Computed values

According to ωB97M-V/SMD//B3LYP-D4, the Si–Si oxidation reaction between the HO2⁻ anion and the Si(SiH3)F2–SiH3 molecular cluster model of silicon in water (extra explicit H2O: 6, etchant: 1 mol/L, reaction type: multistep oxidation) (remark: this method missed its lab check; another of the molecules may react from a side branch more easily) has a ΔE‡_elec(gas) contribution to ΔG‡ (25 °C) of 42.2 kJ/mol, an implicit solvation contribution to the free energy barrier at 25 °C of -2.9 kJ/mol, a ZPE contribution to ΔG‡ at 25 °C of -7.2 kJ/mol, a thermal contribution to the activation enthalpy (excluding zero-point energy) at 25 °C of 1.0 kJ/mol and a −TΔS contribution to ΔG‡ at 25 °C of -2.7 kJ/mol.

At the LAK on r2SCAN geometries level, an O atom (neighbours Zn at 2.00 Å (which has 4 O), Zn at 2.02 Å (4 O), Zn at 2.07 Å (4 O), In at 2.12 Å (4 O); 2.32 Å from the defect) at an O vacancy (charge +2; the missing O was bonded to 2 In and 1 Zn; nearest metals Zn at 2.1 Å, In at 2.4 Å, In at 2.8 Å, Zn at 3.1 Å and Zn at 3.1 Å) in amorphous In-Ga-Zn oxide (In:Ga:Zn = 2:1:3) (remark: such values missed their lab check; a learned potential made the glass; includes a lasting rearrangement of the glass) shows an oxygen-17 quadrupolar coupling C_Q of 1.22 MHz and a quadrupolar asymmetry of 0.32.